Calculated properties

gallium monoselenide, 2D sheet, lattice fixed to that of GaS by PBEsol → hole mass (harmonic mean over directions) 0.243 m_e
GeSb2SeTe3 (Imm2), pressure: 2 GPa by PET-OMat-S (machine-learned potential) → volume 30.1 Å³ per atom